{"compound": "GaP (gallium phosphide)", "system": "Ni dopant on a Ga site (Ni_Ga), charge-state-specific ground-state geometry", "method": "HSE06 hybrid DFT", "remark": "the spin is unsure; not checked against measurements", "one third of the trace of the isotropic elastic dipole tensor, Tr(P)/3, in the 0 charge state (positive if the defect expands the lattice) [eV]": -3.2}
{"compound": "GaAs (gallium arsenide)", "system": "Rh dopant on a Ga site (Rh_Ga), charge-state-specific ground-state geometry", "method": "DD-r2SCAN", "diagonal component of the isotropic elastic dipole tensor, P_11 = P_22 = P_33 (charge state -1, E_F at VBM, positive for lattice expansion) [eV]": -0.2}
{"compound": "cubic zinc sulfide", "system": "Pb dopant on a Zn site (Pb_Zn), charge-state-specific ground-state geometry", "method": "HSE06 hybrid DFT", "remark": "not checked against measurements", "one third of the trace of the isotropic elastic dipole tensor, Tr(P)/3, in the 0 charge state (positive if the defect expands the lattice) [eV]": 11.3}
{"compound": "cubic diamond (carbon)", "system": "Mo substitutional (Mo_C), charge-state-specific ground-state geometry", "method": "DD-r2SCAN", "one third of the trace of the isotropic elastic dipole tensor, Tr(P)/3, in the 0 charge state (positive if the defect expands the lattice) [eV]": 41.9}
{"compound": "rock-salt tantalum carbide", "space_group": "Fm-3m", "system": "Ir dopant on a Ta site (Ir_Ta)", "method": "DFT (PBEsol)", "remark": "not checked against measurements", "isotropic elastic dipole (positive for lattice expansion) [eV]": -1.9}
{"compound": "InP (indium phosphide)", "system": "Nb dopant on an In site (Nb_In), charge-state-specific ground-state geometry", "method": "r2SCAN meta-GGA", "one third of the trace of the isotropic elastic dipole tensor, Tr(P)/3, in the 0 charge state (positive if the defect expands the lattice) [eV]": -1.6}
{"compound": "Si (silicon)", "system": "Ga–Se complex (Ga_Si–Se_Si), charge-state-specific ground-state geometry", "method": "HSE06 hybrid DFT", "diagonal component of the isotropic elastic dipole tensor, P_11 = P_22 = P_33 (charge state +1, E_F at VBM, positive for lattice expansion) [eV]": 5.0}
{"compound": "Nb (niobium)", "system": "Be substitutional (Be_Nb)", "method": "r2SCAN meta-GGA", "remark": "the same calculation in PBEsol missed its lab check", "isotropic elastic dipole (positive for lattice expansion) [eV]": -8.1}
{"compound": "zinc-blende Si0.5Ge0.5", "system": "Re dopant on a Si site (Re_Si), ordered alloy, ground-state structure in each charge state", "method": "HSE06 hybrid DFT", "remark": "not checked against measurements", "diagonal component of the isotropic elastic dipole tensor, P_11 = P_22 = P_33 (charge state +1, E_F at VBM, positive for lattice expansion) [eV]": 2.6}
{"compound": "zinc-blende GaSb", "space_group": "F-43m", "system": "Mn on Ga's site, in its lowest form at each charge", "method": "HSE06 hybrid DFT", "remark": "not checked against measurements", "diagonal component of the isotropic elastic dipole tensor, P_11 = P_22 = P_33 (charge state -1, E_F at VBM, positive for lattice expansion) [eV]": 1.7}